First-principles data

Task: estimate the r²SCAN result for the Zr-Hf-Ru compound ZrHf2Ru (space group P4mm) (fixed ZrTa2Ru cell).
Answer: phonon-limited basal-plane resistivity at 300 K 27.10 micro-ohm cm, phonon-limited resistivity along the c axis at 300 K 44.27 micro-ohm cm, λ_e-ph 0.794 and electron mean free path at 300 K 3.059 nm